Calculated properties

At the r²SCAN level, the 193Ir Mössbauer parameters of Ca₂Ni₃IrGa₄ (P4̄m2, No. 115) shows a QS(Ir) of 2.40 mm/s, an Ir-site V_zz of 15.6 ×10²¹ V/m² and an EFG asymmetry parameter η at the Ir site of 0.00. According to r2SCAN+rVV10, C2/c Lu2SiO5(11-1) on F-43m InSb(111)A has an interface dipole barrier of -1.02 eV. According to r²SCAN, Y₃ScCSb₂ (Immm, No. 71) has a T_C of 153 K, a magnetic transition temperature (MFA) of 200 K, a Curie–Weiss θ of 200 K and a magnon energy bandwidth of 316 meV. At the r2SCAN with spin–orbit coupling level, CrNi₁₂Al₃ (P4/mmm, No. 123) shows a m_L(Cr) with spins along the c direction of 0.002 Bohr magnetons and a m_orb(Cr) for M ∥ [110] of -0.003 Bohr magnetons. At the r2SCAN with spin–orbit coupling level, p-type transport in BaC₂O₂N₂ (R3̄c, No. 167) (remark: The holes are so heavy that they may hop rather than move in bands, which the calculation assumes) shows a maximum PF/τ at 600 K of 4.7 ×10¹⁰ W/(m K² s) and a maximum PF/τ at 900 K of 4.3 ×10¹⁰ W/(m K² s). At the HSE06 with spin–orbit coupling level, p-type transport in Ca₂YNbO₆ (P2₁/c, No. 14) shows a maximum PF/τ at 600 K of 27 ×10¹⁰ W/(m K² s) and a maximum PF/τ at 900 K of 28 ×10¹⁰ W/(m K² s). According to r2SCAN with spin–orbit coupling, BiTeSe₃ (P2₁/m, No. 11) (remark: The undoped crystal's own electrons and holes change the coefficient by 10 μV/K or more up to 10²¹ per cm³ at 300 K, up to 10²¹ at 600 K and up to 10²¹ at 900 K, and the second set's often at heavier doping and lower temperature too. Those values, of which some even have their sign reversed, hang on the overlap, and on giving electrons and holes the same relaxation time. r2SCAN can close a real gap. HSE06 gives these bands no gap) has an intrinsic Seebeck coefficient along the direction of highest electrical conductivity at room temperature of 3 μV K⁻¹, an intrinsic Seebeck coefficient along the direction of highest electrical conductivity at 600 K of 4 μV K⁻¹, an intrinsic thermopower along the second most conductive direction at room temperature of -7 μV K⁻¹ and an intrinsic thermopower along the second most conductive direction at 600 K of -8 μV K⁻¹. According to r2SCAN+rVV10 with HSE06 band edges, the BaPd(010)/BiCuS₂(001) contact (remark: this method failed a lab check: a barrier's change between two metals on one substrate) has an E_c − E_F at the interface of 0.08 eV. According to r2SCAN+rVV10, Se₂S (P2₁, No. 4) has a per-axis rms displacement of Se atoms from equilibrium at 298 K of 0.145 Å and a per-axis rms displacement of S atoms from equilibrium at 298 K of 0.150 Å. At the HSE level, N on O's site next to Si on Al's site in rhombohedral LaAlO3 (R-3c) shows a charge-state transition level (4+/+) referenced to the VBM of 1.26 eV, a charge-state transition level (4+/+) under the CBM of 4.20 eV, a charge-state transition level (+/0) referenced to the VBM of 1.72 eV and a charge-state transition level (+/0) under the CBM of 3.75 eV. At the r²SCAN level, PtGeSi (P2₁/c, No. 14) shows a Pt-site V_zz of 6.76 ×10²¹ V/m², an EFG asymmetry parameter η at the Pt site of 0.96 and an EFG asymmetry parameter η at the Ge site of 0.25. According to r²SCAN, Zr₂Co₃Pt (R3̄m, No. 166) has a Zr-site V_zz of 0.47 ×10²¹ V/m², an abs(C_Q) for Zr of 2.00 MHz and a highest nuclear quadrupole resonance frequency of zirconium of 0.600 MHz. According to r2SCAN with HSE06 band edges, Scᵢ in Lu₃ScO₆ (R3̄, No. 148) (Δμ at the growth limit of lowest defect ΔH_f) has a charge-state +1 formation energy (E_F at the VB maximum) of -1.29 eV. According to r2SCAN+rVV10, MgF₂(100) with a NbAs(001) overlayer has a shortest film–substrate distance of 2.99 Å and an interface dipole barrier of -0.06 eV. According to r²SCAN, Sc₂IrSi₂ (C2/m, No. 12) has an Ir-site V_zz of 12.8 ×10²¹ V/m², an EFG asymmetry parameter η at the Ir site of 0.62, an abs(C_Q) for Ir of 253 MHz and a highest nuclear quadrupole resonance frequency of iridium of 134 MHz. At the r2SCAN with spin–orbit coupling level, RbTiVS4 (Cm) shows a V orbital moment for magnetization along [1 0 0.45] of -0.030 Bohr magnetons. At the r²SCAN level, the 197Au Mössbauer parameters of V₆AuSn (Pm3̄, No. 200) shows a QS(Au) of 0.50 mm/s, an Au-site V_zz of 4.74 ×10²¹ V/m² and an EFG asymmetry parameter η at the Au site of 0.00. At the r²SCAN level, LaMgIrSi2 (I-4m2) shows an Ir-site V_zz of -8.62 ×10²¹ V/m², an EFG asymmetry parameter η at the Ir site of 0.00, an abs(C_Q) for Ir of 170 MHz and a highest nuclear quadrupole resonance frequency of iridium of 85.0 MHz. According to r2SCAN+rVV10, CaAuBi (F4̄3m, No. 216) has a DOS at the Fermi level (SOC included) of 0.09 per eV per atom. According to r²SCAN, DyCuW₂O₈ (P1̄, No. 2) has a polaron-renormalised hole mass of 11 m₀. At the HSE level, Cs₃Sr₂NpSe₆ (C2/m, No. 12) shows a theoretical minimum direct band gap of 1.49 eV. At the r²SCAN level, Sc₄Co₂In₅ (P2/m, No. 10) shows a T_C of 296 K and a magnon energy bandwidth of 697 meV. According to r²SCAN, FeRh2Pt6 (P42/mnm) has an EFG asymmetry parameter η at the Fe site of 0.07. According to r2SCAN+rVV10 with HSE06 band edges, PbBi₂Te₄/WSi₂N₄ bilayer has a conduction band step from WSi₂N₄ to PbBi₂Te₄ of -2.078 eV. At the r²SCAN level, AgScW₂O₈ (C2/c, No. 15) shows a polaron effective mass m*_p (electron) of 4.1 m₀. According to r²SCAN, the 193Ir Mössbauer parameters of Ni₂RuIrAl₄ (R3̄m, No. 166) has a QS(Ir) of 0.43 mm/s, an Ir-site V_zz of 2.76 ×10²¹ V/m² and an EFG asymmetry parameter η at the Ir site of 0.00. According to r2SCAN+rVV10, Cs₂HgNpCl₆ (Pmmn, No. 59) has an abs(C_Q) for Hg of 36.6 MHz and a highest nuclear quadrupole resonance frequency of mercury of 20.6 MHz. According to r2SCAN+rVV10, Hg₂HfCl₅ (P1̄, No. 2) has a Hg-site V_zz of -27.4 ×10²¹ V/m², an EFG asymmetry parameter η at the Hg site of 0.41, an abs(C_Q) for Hg of 256 MHz, a highest nuclear quadrupole resonance frequency of mercury of 132 MHz and a Hf-site V_zz of 34.4 ×10²¹ V/m². According to r2SCAN with spin–orbit coupling, MnCo₄Ni₈ (C2/m, No. 12) has a m_orb(Mn) for M ∥ [301] of 0.015 Bohr magnetons and a m_orb(Mn) for M ∥ [1 0 2̄] of 0.012 Bohr magnetons. At the HSE06 with spin–orbit coupling level, p-type transport in Rb₂PtCl₆ (Fm3̄m, No. 225) shows a thermopower S with 1e+18 carriers/cm³ at 600 K of 785 μV K⁻¹, a thermopower S with 1e+19 carriers/cm³ at 600 K of 587 μV K⁻¹, a thermopower S with 1e+20 carriers/cm³ at 600 K of 388 μV K⁻¹ and a thermopower S with 1e+21 carriers/cm³ at 600 K of 187 μV K⁻¹. At the r2SCAN with HSE06 band edges level, Ba on Zr's site in Ruddlesden-Popper Ba2ZrO4 (I4/mmm) (in the growth that favours it most) (remark: further charges may be stable) shows a formation energy with the Fermi level at midgap of 2.26 eV. At the r2SCAN with spin–orbit coupling level, CrPtB (Cmcm) shows a μ_orb of Cr (spins ∥ b) of 0.013 Bohr magnetons, a μ_orb of Pt (spins ∥ b) of 0.010 Bohr magnetons, a local orbital moment on Cr for spin quantisation along the a axis of 0.032 Bohr magnetons and a local orbital moment on Pt for spin quantisation along the a axis of 0.033 Bohr magnetons.